orthorhombic gallium phosphate [No. 20] / PBE / hole mass (harmonic mean over directions) 3.323 m_e